Calculated properties

harmonic transition-state theory on rev-vdW-DF2 gives the reaction RuCp(CO)2* → RuCp(CO)* + CO* on Ru(0001) (remark: this method missed its lab check on barriers) a log10 of the forward rate constant in s⁻¹ (200 °C) of 9.8, a log10 of the forward rate constant in s⁻¹ (300 °C) of 10.4, a log10 of the forward rate constant in s⁻¹ (400 °C) of 10.8 and a log10 of the backward rate constant in s⁻¹ (300 °C, per site at unit coverages) of 8.6.
harmonic transition-state theory on RPBE//rev-vdW-DF2 gives the surface reaction BH2N(CH3)2_ads → BHN(CH3)2_ads + H_ads on single-crystal Mo(321) a log10 of the forward rate constant in s⁻¹ (200 °C) of 10.0, a log10 of the forward rate constant in s⁻¹ (300 °C) of 10.6, a log10 of the forward rate constant in s⁻¹ (400 °C) of 11.0, a log10 of the backward rate constant in s⁻¹ (300 °C, per site at unit coverages) of 6.5 and a log10 of the reaction probability per collision from the gas (300 °C) of 0.0.